When a P_{O} center in HfO4Zr (P2_1, monoclinic) (an ordered alloy, on the 2a site with 2 Zr + 1 Hf + 1 O neighbours at a mean 2.21 Å) is calculated with HSE06, the r_min(P–O), charge state q = +5 is 1.59 angstrom, the displacement of P from the lattice site in charge state +5 is 1.43 angstrom, the r_min(P–O), charge state q = +3 is 1.65 angstrom, the displacement of P from the lattice site in charge state +3 is 1.15 angstrom, the r_min(P–O), charge state q = +1 is 1.72 angstrom and the displacement of P from the lattice site in charge state +1 is 0.76 angstrom.